With optB88-vdW//rev-vdW-DF2, we obtain for the dissociation of adsorbed H₂O₂ into adsorbed OOH and H on O-precovered Mo(110) (10.7 O atoms per nm²) (1.12 nm² cell) (remark: not checked against measurements; an adsorbed state may be short-lived; the layer rearranges into a lower form than its reference; a bond is so stretched that an adsorbate may be little more than its pieces; a pose with a barely broken bond is lower; includes a transfer of charge that depends on the cell, and is probably overstated; the layer has a lower arrangement that the search missed) a ΔE_rxn (species adsorbed separately) of -1.11 eV.

Calculations on the etch step (*O)Si(CH3)3 + HF(g) + NH3(g) → *OH + NH3(g) + SiF(CH3)3(g) (HF breaking the last Si-O back bond, with NH3 as the proton's relay) on trimethylsilyl-passivated SiO₂ (101) surface (α-cristobalite model) with 2.4 ≡Si-O-SiMe3 and 2.4 OH per nm² (1.63 nm² cell) with rev-vdW-DF2//r²SCAN+rVV10 (remark: not checked against measurements) yield an overall reaction energy, separated reactants to separated products of -0.51 eV, a reaction energy from the separated reactants to the adsorbed products, before desorption of -1.53 eV and an energy change on desorption of both gaseous products of 1.02 eV.

Calculations on the reaction Al(acac)(CH3)2* → Al(acac)(CH3)* + CH3* on Rh(100) (acac: acetylacetonate) with RPBE//rev-vdW-DF2 (remark: this method puts whole depositions too far uphill) yield a ΔE_rxn (species adsorbed separately) of -0.58 eV.

With r²SCAN on r²SCAN+rVV10 geometries, we obtain for the reaction Al-O + HCl → Al-Cl + H-O of one molecule with one Al-O bond in HfAl₂O₅ glass (mean over 3 typical bonds) (remark: the same calculation in r2SCAN+rVV10 missed its lab check on reaction energies; a learned potential made the glass; the search is unsure in glasses with a metal; many such bonds gave no path; at some sites the attacked bond doesn't fully break; at some sites it includes a lasting rearrangement of the glass) a ΔE_rxn (vs. free molecule + empty glass, negative = favourable) of 2.31 eV.

Calculations on the reaction Ni(CH3CH(CH2)CH3)(tmeda)Cl* → Ni(tmeda)Cl* + CH3CH(CH2)CH3* on Al-terminated NiAl(100) (tmeda: tetramethylethylenediamine) with r²SCAN+rVV10//rev-vdW-DF2 (remark: this method puts whole depositions too far uphill) yield a ΔE_rxn (species adsorbed separately) of -3.36 eV.

With rev-vdW-DF2//r²SCAN+rVV10, we obtain for the etch step *OH + *OH → *O + H2O(g) (H2O forming from OH and a neighbouring OH; once the site has reacted with 2 HF) on In₂O₃(111) (bixbyite, Ia-3, clean surface) (1.78 nm² cell) (remark: not checked against measurements; the initial surface may have a lower form) an energy change on reaction to the separated products of 2.49 eV.

Calculations on the reaction HCO* → CH* + O* on Al/Ru-terminated RuAl(110) with r²SCAN+rVV10//rev-vdW-DF2 (remark: not checked against measurements; the slab's lower magnetic state isn't used) yield a ΔE_rxn (species adsorbed separately) of -1.04 eV.

Calculations on the reaction Si-O + H2S → Si-SH + H-O of one molecule with one Si-O bond in porous carbon-doped oxide (SiCOH) with a methyl-to-silicon ratio of 2:3 (Si₂₇C₁₈O₄₅H₅₄ supercell) (at one 1.63 Å bond picked for a low product, with the attacked Si bonded to 3 O and 1 C, and the leaving O to 2 Si at an angle of 151° to the bond) with r²SCAN+rVV10 (remark: this method missed its lab check on reaction energies; the glass is a bond-switching model) yield a ΔE_rxn (vs. free molecule + empty glass, negative = favourable) of 0.17 eV.

Calculations on the reaction Hf(HN(CH3)2)(N(CH3)2)2Cp(NH)* → Hf(N(CH3)2)2Cp(NH)* + HN(CH3)2* on Hf/N-terminated HfN(100) with rev-vdW-DF2 (remark: this method puts whole depositions too far uphill) yield a ΔE_rxn (species adsorbed separately) of -0.72 eV.

With rev-vdW-DF2 on r²SCAN+rVV10 geometries, we obtain for the reaction Al-O + H2O → Al-OH + H-O of one molecule with one Al-O bond in LaAlO₃ glass (mean over 3 typical bonds) (remark: the same calculation in r2SCAN+rVV10 missed its lab check on reaction energies; a learned potential made the glass; the search is unsure in glasses with a metal; many such bonds gave no path; at some sites the attacked bond doesn't fully break) a ΔE_rxn (vs. free molecule + empty glass, negative = favourable) of 0.43 eV.

With RPBE//rev-vdW-DF2, we obtain for CO₂* dissociation to CO* + O* over O-precovered (12.9 nm⁻²), Si-terminated tetragonal WSi₂(112) (1.24 nm² cell) (remark: not checked against measurements; the surface itself rearranges; the layer rearranges into a higher form than its reference, and a lower one may exist; may include a further rebuilding of the surface) a ΔE_rxn (species adsorbed separately) of -0.50 eV.

With rev-vdW-DF2//r²SCAN+rVV10, we obtain for the ligand transfer F* + AlCl(CH3)2 → CH3* + AlFCl(CH3), which hands CH3 to a top Al atom (originally bonded to 2 O and 2 F; already with 2 CH3 in place of as many F) on surface-fluorinated α-Al₂O₃(0001), 10.2 F nm⁻² (1.37 nm² cell) (remark: not checked against measurements; a state may be metastable; the starting surface has a lower form) an energy of the separated products relative to the separated reactants, in the most stable surface configuration found of 1.23 eV.

Calculations on SiBr₂I₂* → SiBrI₂* + Br* on the Si-terminated Mo₅Si₃(110) surface with rev-vdW-DF2 (remark: not checked against measurements) yield a ΔE_rxn (species adsorbed separately) of -0.41 eV.

Calculations on the etch step (*N)3SiF + HF(g) + HF(g) → (*N)2SiF2 + *NH + HF(g) (HF breaking the Si-N back bond, with a second HF as the proton's relay) on a-Si₃N₄ surface model with 4.3 NH₂ sites and 4.3 NH sites per nm² (at the Si that starts bonded to F at 1.60, N at 1.73, N at 1.76 and N at 1.78 Å, whose 1.78 Å bond breaks, 1.16 nm² cell) with RPBE//r²SCAN+rVV10 (remark: not checked against measurements; its edge-sharing tetrahedra may be unusually reactive; one patch of a glass that a learned potential made; one site of one small amorphous model; the surface is metastable, as it has a lower form) yield an overall reaction energy (isolated reactants to isolated products) of -1.57 eV, a reaction energy from separated reactants to adsorbed products of -1.72 eV and a desorption energy E_des of the volatile product of 0.15 eV.

With rev-vdW-DF2, we obtain for CHOH* → COH* + H* on Al/Cu-terminated θ-CuAl₂(101) (remark: not checked against measurements) a ΔE_rxn (species adsorbed separately) of 0.46 eV.

Calculations on the reaction Si2H6(g) → SiH3* + SiH3* (dissociative adsorption; SiH3 goes to the In atom and SiH3 to the As atom) at a threefold atom at the trench's edge and the dimer atom that it bears (bare In and bare As) on clean β2(2×4) reconstruction of InAs(001) (2.96 nm² cell) with RPBE//r²SCAN+rVV10 (remark: not checked against measurements; the path's product lies well above the lowest) yield an E_rxn (product vs. separated reactants) of 0.85 eV.

Calculations on the reaction Si-O + HF → Si-F + H-O of one molecule with one Si-O bond in CaMgSi₂O₆ glass (at one 1.62 Å bond picked for a low transition state, with the attacked Si bonded to 4 O, and the leaving O to 1 Si and 2 Mg at angles of 110° and 120° to the bond) with PBE0-D3(BJ) on r²SCAN+rVV10 geometries (remark: the same calculation in r2SCAN+rVV10 missed its lab check on reaction energies; a learned potential made the glass; other bonds change too; the search is unsure in glasses with a metal; the attacked bond doesn't fully break) yield a ΔE_rxn (vs. free molecule + empty glass, negative = favourable) of -0.65 eV.

Calculations on the reaction HCOOH* → HCO* + OH* on Ru(0001) precovered with 1.3 hfac per nm² (1.59 nm² cell, hfac: hexafluoroacetylacetonate) with optB88-vdW//rev-vdW-DF2 (remark: not checked against measurements; an adsorbed state may be short-lived) yield a ΔE_rxn (species adsorbed separately) of -0.30 eV.

Calculations on the dissociation of adsorbed SiIN(CH₃)₂ into adsorbed SiN(CH₃)₂ and I on the Si/Ti-terminated Ti₅Si₃(0001) surface with optB88-vdW//rev-vdW-DF2 (remark: not checked against measurements; the program warned about an electronic state) yield a ΔE_rxn (species adsorbed separately) of -0.91 eV.

Calculations on the reaction SiH2CH3* + H* → SiH2* + CH4(g) (elimination from an adsorbed fragment; the group's CH3 leaves with the other site's H) at neighbouring atoms of two dimers in one row (Ge-SiH2CH3 and Ge-H) on hydrogen-passivated (2×1) reconstruction of the germanium (001) surface, outside the reaction site (2.56 nm² cell) with RPBE//r²SCAN+rVV10 (remark: not checked against measurements; a state with two lone dangling bonds may have a lower, spin-polarized form; its electronic state is in doubt; other bonds change too; the path's product lies well above the lowest) yield an E_rxn to fully separated products of 0.97 eV and a desorption energy E_des (gaseous product) of 0.03 eV.

Calculations on the splitting of adsorbed Si₂H₆ into adsorbed SiH₃SiH₂ and one hydrogen adatom on Si-terminated NbSi₂(101̄2) with silicon predeposited at an areal density of 13.7 atoms/nm² (1.53 nm² cell) with RPBE//rev-vdW-DF2 (remark: not checked against measurements; the layer has a lower arrangement that the search missed) yield a ΔE_rxn (species adsorbed separately) of -0.94 eV.

With optB88-vdW//rev-vdW-DF2, we obtain for the reaction Ir(CH2CHCH2)(CO)3* + O* → Ir(CH2CHCH)(CO)3* + OH* on Ir(100) (remark: this method puts whole depositions too far uphill) a ΔE_rxn (species adsorbed separately) of -0.42 eV.

With RPBE//rev-vdW-DF2, we obtain for the reaction Zr(cyclo[CCHCHCHCH])CpCl2* → ZrCpCl2* + cyclo[CCHCHCHCH]* on Al-terminated D023-ZrAl3(110) (remark: this method puts whole depositions too far uphill) a ΔE_rxn (species adsorbed separately) of -0.34 eV.

With r²SCAN+rVV10//rev-vdW-DF2, we obtain for the reaction CH3CH(CH3)N* → CH3C(CH3)N* + H* on Al/Cu-terminated η2-CuAl(001) (axes b < c < a) (remark: not checked against measurements) a ΔE_rxn (species adsorbed separately) of -0.03 eV.